r2SCAN+rVV10 run on single Au atom adsorbed on Ag(111) finished: shortest interatomic distance to Ag at the equilibrium adsorption site (lowest in energy) = 2.69 Å, had at the global-minimum site (zero at the clean surface's outermost atom) = 2.05 Å, Bader charge at the lowest-energy site = -0.31 e, unsigned Hirshfeld spin moment of the adatom in its ground-state adsorption site = 0.00 μ_B, ΔE(hcp − fcc) = 0.014 eV